Computed values

L10 NiZn [P4/mmm, tetragonal] (-0.8% biaxial strain in the (001) plane) was studied in PBE, where its strain component in the direction normal to (001) equals 1.268 %.